the aqueous conversion of [Co(NO3)3(H2O)3]⁻ (octahedral, quartet, ligand bound by 3 O) to [Co(NO3)3(H2O)]⁻ (capped trigonal prismatic, quartet, ligand bound by 6 O), balanced by liquid water; ligand, in any protonation state: nitrate / ωB97M-V/SMD//B3LYP-D4 with no outer waters (remark: not checked against measurements) / ΔG° at 25 °C: -11.7 kJ mol⁻¹
NH2/NH-terminated β-Si3N4(0001) (6.0 NH2 nm⁻², 6.0 NH nm⁻²), band of the antisymmetric N-H stretch of hydrogen-bonded NH2 bonded to Si (one mode per cell) at the reacting site before the step N-MoF5* + NH3 → N-MoF4(NH2)* + HF (earlier: MoF6 binds at N-H and loses F as HF; one surface proton had also moved), cell area 1.5 nm² / r²SCAN+rVV10 / hydrogen-bond length from H to F or N: 2.36 Å
gaseous Ni(MeCp)2, name: bis(methylcyclopentadienyl)nickel / binary-encounter-Bethe (BEB) theory on G0W0 levels//ωB97X-D3(BJ) (remark: not checked against measurements) / total cross section for ionization by electron impact at 8 eV: 0.237 Å² / total cross section for ionization by electron impact at 10 eV: 1.29 Å² / total cross section for ionization by electron impact at 12 eV: 2.77 Å² / total cross section for ionization by electron impact at 15 eV: 6.23 Å² / total cross section for ionization by electron impact at 20 eV: 13.2 Å² / total cross section for ionization by electron impact at 30 eV: 23.4 Å²
gaseous Rh(SiH2Cl)(acac)(cod)Cl, acac: acetylacetonate, cod: 1,5-cyclooctadiene / ωB97X-D3(BJ) (remark: a species has a lower, rearranged form) / electric dipole magnitude: 5.24 D
amorphous In-Zn mixed oxide with a molar In-to-Zn ratio of 1:3, In atom (bonded to 5 O; 3.64 Å from the defect) at an O vacancy holding two H (charge +2; as one H on metal and a hydroxyl; the missing O was bonded to 3 In and 1 Zn; nearest metals Zn at 1.7 Å, In at 2.0 Å, In at 2.6 Å, In at 3.0 Å and In at 3.6 Å) / HSE06 on r²SCAN geometries (remark: such values missed their lab check, which had only other elements; a learned potential made the glass) / ¹¹⁵In quadrupolar coupling constant C_Q: 275 MHz
silicon (100) surface in the 2×1 reconstruction with one hydrogen atom at each end of every dimer, etch step H2O2(g) → H2O (near the surface, with no covalent bond to it) + O (on the site's neighbour Si and a further Si), with the surface's Si-Si parted (the first reaction of H2O2 near the Si-Si back bond of (*Si)2(*SiH)SiH; biaxially strained by +2%), 1.23 nm² surface cell / RPBE//r²SCAN+rVV10 (remark: r2SCAN+rVV10 missed its lab check on barriers; another bond may react more easily) / activation barrier relative to the adsorbed reactants: 0.79 eV / transition-state energy relative to the separated reactants: 0.89 eV / backward activation energy E_a,b: 5.04 eV / overall barrier height (largest energy of any state relative to any preceding state): 0.89 eV
Hf on Al's site near the interface of amorphous HfO2 on amorphous Al2O3, 0.4 Å into the amorphous Al2O3 from interface 1, at a site bonded to 5 O / HSE06 hybrid DFT (remark: one site in one model) / spin-only total magnetic moment of the supercell, charge state +1: 0.00 μB / nearest-neighbour distance of the Hf atom (Hf–O), q = +1: 2.004 Å / net atomic charge on the Hf atom from IAO population analysis, charge state +1: 1.55 e
gallium mononitride, complex of a Mn atom occupying a Ga lattice site and an As atom occupying a N lattice site, charge -1, spin 5/2, about C3v symmetry, nucleus: N with 4 Ga at 1.96 to 1.99 Å, 2.68 Å from the atom with the most spin / HSE06 hybrid DFT / nitrogen-14 hyperfine interaction tensor eigenvalue closest to zero: 4.70 MHz / ¹⁴N A-tensor eigenvalue of intermediate magnitude: 4.70 MHz / ¹⁴N hyperfine A-tensor eigenvalue with the largest absolute value: 5.88 MHz / core-polarization contribution to the ¹⁴N isotropic hyperfine coupling constant: -0.23 MHz